{"compound": "monoclinic V2S3", "space_group": "P21/m", "system": "(10-1) facet", "method": "r2SCAN", "ionization potential [eV]": 5.4}